Computed values

* the gas-phase reaction GeMe(OMe)3 → GeMe(OMe)2 + OMe: PBE0-D3(BJ) length of the Ge-O bond to the dissociating ligand before dissociation 1.771 angstrom, overall Wiberg-Mayer bond order between the leaving ligand and the rest of the complex 0.75, relaxed force constant of the cleaved bond, before cleavage 373 N/m, atoms-in-molecules (AIM) charge on the leaving ligand in the reactant -0.65 e, electronic dissociation energy to unrelaxed fragments 391 kJ/mol
* gas-phase reaction Ge(OH)4 → Ge(OH)3 + OH: PBE0-D3(BJ) length of the Ge-O bond to the dissociating ligand before dissociation 1.750 angstrom, overall Wiberg-Mayer bond order between the leaving ligand and the rest of the complex 0.80, relaxed force constant of the cleaved bond, before cleavage 420 N/m, atoms-in-molecules (AIM) charge on the leaving ligand in the reactant -0.63 e, electronic dissociation energy to unrelaxed fragments 445 kJ/mol
* gas-phase reaction GeCl4(OMe2) → GeCl4 + Me2O: PBE0-D3(BJ) (remark: a ligand is only loosely held) length of the Ge-O bond to the dissociating ligand before dissociation 3.304 angstrom, overall Wiberg-Mayer bond order between the leaving ligand and the rest of the complex 0.00, atoms-in-molecules (AIM) charge on the leaving ligand in the reactant 0.00 e, electronic dissociation energy to unrelaxed fragments 20 kJ/mol
* gas-phase reaction Ge(OH)3 → Ge(OH)2 + OH: PBE0-D3(BJ) length of the Ge-O bond to the dissociating ligand before dissociation 1.775 angstrom, overall Wiberg-Mayer bond order between the leaving ligand and the rest of the complex 0.86, relaxed force constant of the cleaved bond, before cleavage 356 N/m, atoms-in-molecules (AIM) charge on the leaving ligand in the reactant -0.60 e, electronic dissociation energy to unrelaxed fragments 243 kJ/mol